{"compound": "adsorbed N2H4 on a bare α-Al2O3 (0001) surface", "system": "molecularly adsorbed at 0.73 per nm²", "method": "r²SCAN+rVV10", "deformation energy of the surface [eV]": 0.28, "deformation energy of the adsorbate [eV]": 0.13, "interaction energy of the deformed adsorbate and surface [eV]": -2.45, "nonlocal dispersion term of the adsorption energy [eV]": -0.18, "zero-point energy change on adsorption [eV]": 0.10, "highest harmonic wavenumber of the adsorbate [cm-1]": 3525}
{"compound": "HNMe2 adsorbed on bare Ge(100), with buckled dimers (p(2×2))", "system": "molecularly adsorbed at 0.78 per nm²", "method": "r²SCAN+rVV10", "deformation energy of the surface [eV]": 0.13, "deformation energy of the adsorbate [eV]": 0.04, "interaction energy of the deformed adsorbate and surface [eV]": -1.80, "nonlocal dispersion term of the adsorption energy [eV]": -0.28}
{"compound": "Ti(NMe2)4 adsorbed on bare InP(110)", "system": "coverage 0.68 per nm², intact", "method": "r²SCAN+rVV10", "deformation energy of the surface [eV]": 0.34, "deformation energy of the adsorbate [eV]": 1.29, "interaction energy of the deformed adsorbate and surface [eV]": -3.25, "nonlocal dispersion term of the adsorption energy [eV]": -0.80}
{"compound": "Hf(OiPr)4 adsorbed on 4H-SiC(0001), with one OH on each top Si atom", "system": "molecularly adsorbed at 0.56 per nm²", "method": "r²SCAN+rVV10", "remark": "an idealized termination", "deformation energy of the surface [eV]": 1.18, "deformation energy of the adsorbate [eV]": 1.58, "interaction energy of the deformed adsorbate and surface [eV]": -4.11, "nonlocal dispersion term of the adsorption energy [eV]": -1.06}
{"compound": "dicobalt hexacarbonyl tert-butylacetylene adsorbed on amorphous InGaZnO4 with 6.9 OH per nm²", "system": "coverage 0.43 per nm², intact", "method": "r²SCAN+rVV10", "remark": "one small patch, and a learned potential made the glass; the surface is metastable, as it has a lower form", "deformation energy of the surface [eV]": 0.04, "deformation energy of the adsorbate [eV]": 0.04, "interaction energy of the deformed adsorbate and surface [eV]": -1.10, "nonlocal dispersion term of the adsorption energy [eV]": -0.65}
{"compound": "octafluorocyclobutane adsorbed on α-cristobalite SiO2(101) with 4.9 single silanols per nm²", "system": "coverage 0.61 per nm², intact", "method": "r²SCAN+rVV10", "deformation energy of the surface [eV]": 0.01, "deformation energy of the adsorbate [eV]": 0.01, "interaction energy of the deformed adsorbate and surface [eV]": -0.47, "nonlocal dispersion term of the adsorption energy [eV]": -0.29}
{"compound": "COS on hydroxylated monoclinic ZrO2(-111) with 4.5 bridging OH per nm²", "system": "molecularly adsorbed at 0.75 per nm²", "method": "r²SCAN+rVV10", "remark": "a bond of the surface opens", "deformation energy of the surface [eV]": 1.34, "deformation energy of the adsorbate [eV]": 2.04, "interaction energy of the deformed adsorbate and surface [eV]": -4.54, "nonlocal dispersion term of the adsorption energy [eV]": -0.28, "zero-point energy change on adsorption [eV]": 0.06, "highest harmonic wavenumber of the adsorbate [cm-1]": 1574}
{"compound": "adsorbed Mo(CO)6 on a hydroxylated wurtzite ZnO(10-10) slab with 3.0 terminal OH, 3.0 bridging OH and 3.0 H2O per square nanometre", "system": "molecularly adsorbed at 0.75 per nm²", "method": "r²SCAN+rVV10", "deformation energy of the surface [eV]": 0.01, "deformation energy of the adsorbate [eV]": 0.02, "interaction energy of the deformed adsorbate and surface [eV]": -0.60, "nonlocal dispersion term of the adsorption energy [eV]": -0.41}
{"compound": "MoOCl4/NiAl(110), clean surface", "system": "molecularly adsorbed at 1.08 per nm²", "method": "r²SCAN+rVV10", "remark": "at best metastable, as a reacted form is lower in r2SCAN+rVV10", "deformation energy of the surface [eV]": 0.39, "deformation energy of the adsorbate [eV]": 2.91, "interaction energy of the deformed adsorbate and surface [eV]": -6.51, "nonlocal dispersion term of the adsorption energy [eV]": -0.61, "zero-point energy change on adsorption [eV]": -0.01, "highest harmonic wavenumber of the adsorbate [cm-1]": 629}
{"compound": "MgCp2 adsorbed on bare θ-TaN(0001), ending in Ta", "system": "molecularly adsorbed at 1.12 per nm²", "method": "r²SCAN+rVV10", "remark": "partly dissociated, with a bond stretched by over 18%; the surface is metastable, as it has a lower form; at best metastable, as a reacted form is lower in r2SCAN+rVV10", "deformation energy of the surface [eV]": 0.38, "deformation energy of the adsorbate [eV]": 5.83, "interaction energy of the deformed adsorbate and surface [eV]": -9.88, "nonlocal dispersion term of the adsorption energy [eV]": -1.04}
{"compound": "TaCl5/m-HfO2(-111), hydroxylated (terminal OH: 2.3 nm⁻², bridging OH: 2.3 nm⁻², H2O: 2.3 nm⁻²)", "system": "molecularly adsorbed at 0.76 per nm²", "method": "r²SCAN+rVV10", "remark": "a bond of the surface opens", "deformation energy of the surface [eV]": 3.39, "deformation energy of the adsorbate [eV]": 1.90, "interaction energy of the deformed adsorbate and surface [eV]": -7.91, "nonlocal dispersion term of the adsorption energy [eV]": -0.71, "zero-point energy change on adsorption [eV]": 0.02, "highest harmonic wavenumber of the adsorbate [cm-1]": 371}
{"compound": "Mo(CO)6/MgO(100), clean surface", "system": "molecularly adsorbed at 0.71 per nm²", "method": "r²SCAN+rVV10", "remark": "a bond of the surface opens", "deformation energy of the surface [eV]": 6.71, "deformation energy of the adsorbate [eV]": 3.83, "interaction energy of the deformed adsorbate and surface [eV]": -11.12, "nonlocal dispersion term of the adsorption energy [eV]": -0.52}
{"compound": "hexafluorobutadiene adsorbed on Ru(0001), with a full layer of H in fcc hollows", "system": "coverage 0.99 per nm², intact", "method": "r²SCAN+rVV10", "remark": "at best metastable, as a reacted form is lower in r2SCAN+rVV10", "deformation energy of the surface [eV]": 0.00, "deformation energy of the adsorbate [eV]": 0.06, "interaction energy of the deformed adsorbate and surface [eV]": -0.66, "nonlocal dispersion term of the adsorption energy [eV]": -0.48}
{"compound": "MeOH adsorbed on bare rutile TiO2(110)", "system": "molecularly adsorbed at 0.87 per nm²", "method": "r²SCAN+rVV10", "deformation energy of the surface [eV]": 0.30, "deformation energy of the adsorbate [eV]": 0.04, "interaction energy of the deformed adsorbate and surface [eV]": -1.72, "nonlocal dispersion term of the adsorption energy [eV]": -0.24, "zero-point energy change on adsorption [eV]": 0.08, "highest harmonic wavenumber of the adsorbate [cm-1]": 3306}
{"compound": "3-hexyne adsorbed on β-Si3N4(0001) with 6.0 F and 6.0 NH per nm²", "system": "molecularly adsorbed at 0.67 per nm²", "method": "r²SCAN+rVV10", "deformation energy of the surface [eV]": 0.01, "deformation energy of the adsorbate [eV]": 0.01, "interaction energy of the deformed adsorbate and surface [eV]": -0.57, "nonlocal dispersion term of the adsorption energy [eV]": -0.37}
{"compound": "F adsorbed on Si(100)-(2×1):Br, one Br per dimer atom", "system": "surface concentration 0.85E14 cm-2", "method": "r²SCAN+rVV10", "remark": "a bond of the surface opens", "deformation energy of the surface [eV]": 2.12, "interaction energy of the deformed adsorbate and surface [eV]": -5.78, "nonlocal dispersion term of the adsorption energy [eV]": -0.10, "zero-point energy change on adsorption [eV]": 0.06, "highest harmonic wavenumber of the adsorbate [cm-1]": 799}
{"compound": "Me2O adsorbed on bare Cu(111)", "system": "molecularly adsorbed at 1.14 per nm²", "method": "r²SCAN+rVV10", "deformation energy of the surface [eV]": 0.04, "deformation energy of the adsorbate [eV]": 0.02, "interaction energy of the deformed adsorbate and surface [eV]": -0.67, "nonlocal dispersion term of the adsorption energy [eV]": -0.29}
{"compound": "trifluoroacetylacetone (enol) adsorbed on bare Ir(111)", "system": "molecularly adsorbed at 0.98 per nm²", "method": "r²SCAN+rVV10", "deformation energy of the surface [eV]": 0.19, "deformation energy of the adsorbate [eV]": 2.68, "interaction energy of the deformed adsorbate and surface [eV]": -4.80, "nonlocal dispersion term of the adsorption energy [eV]": -0.80}
{"compound": "adsorbed SiCl4 on hydroxylated bixbyite-type Y2O3(111), 3.1 bridging OH/nm²", "system": "molecularly adsorbed at 0.52 per nm²", "method": "r²SCAN+rVV10", "remark": "at best metastable, as a reacted form is lower in r2SCAN+rVV10", "deformation energy of the surface [eV]": 1.55, "deformation energy of the adsorbate [eV]": 3.84, "interaction energy of the deformed adsorbate and surface [eV]": -7.46, "nonlocal dispersion term of the adsorption energy [eV]": -0.41, "zero-point energy change on adsorption [eV]": 0.02, "highest harmonic wavenumber of the adsorbate [cm-1]": 888}
{"compound": "Hf(NMe2)4 adsorbed on a free monolayer of WSe2", "system": "molecularly adsorbed at 0.66 per nm²", "method": "r²SCAN+rVV10", "deformation energy of the surface [eV]": 0.00, "deformation energy of the adsorbate [eV]": 0.11, "interaction energy of the deformed adsorbate and surface [eV]": -0.82, "nonlocal dispersion term of the adsorption energy [eV]": -0.64}
{"compound": "tBuNH2 adsorbed on TiN(111), with a full layer of NH in the places of the next N", "system": "molecularly adsorbed at 1.08 per nm²", "method": "r²SCAN+rVV10", "remark": "an idealized termination", "deformation energy of the surface [eV]": 0.04, "deformation energy of the adsorbate [eV]": 0.00, "interaction energy of the deformed adsorbate and surface [eV]": -0.52, "nonlocal dispersion term of the adsorption energy [eV]": -0.32}
{"compound": "BCl3 on an isolated monolayer of WS2", "system": "molecularly adsorbed at 0.72 per nm²", "method": "r²SCAN+rVV10", "deformation energy of the surface [eV]": 0.00, "deformation energy of the adsorbate [eV]": 0.00, "interaction energy of the deformed adsorbate and surface [eV]": -0.36, "nonlocal dispersion term of the adsorption energy [eV]": -0.27, "zero-point energy change on adsorption [eV]": 0.01, "highest harmonic wavenumber of the adsorbate [cm-1]": 943}
{"compound": "SiHCl3 adsorbed on bare C54-TiSi2(001)", "system": "coverage 0.64 per nm², intact", "method": "r²SCAN+rVV10", "remark": "the thin slab distorts; the surface is metastable, as it has a lower form; at best metastable, as a reacted form is lower in r2SCAN+rVV10", "deformation energy of the surface [eV]": 0.07, "deformation energy of the adsorbate [eV]": 0.07, "interaction energy of the deformed adsorbate and surface [eV]": -0.94, "nonlocal dispersion term of the adsorption energy [eV]": -0.36, "zero-point energy change on adsorption [eV]": 0.00, "highest harmonic wavenumber of the adsorbate [cm-1]": 2301}
{"compound": "AlEt3 adsorbed on bare Cu2O(111)", "system": "molecularly adsorbed at 0.81 per nm²", "method": "r²SCAN+rVV10", "remark": "distant slab atoms move, so it may depend on the cell's size; the surface is metastable, as it has a lower form; at best metastable, as a reacted form is lower in r2SCAN+rVV10", "deformation energy of the surface [eV]": 1.03, "deformation energy of the adsorbate [eV]": 1.77, "interaction energy of the deformed adsorbate and surface [eV]": -5.76, "nonlocal dispersion term of the adsorption energy [eV]": -0.66}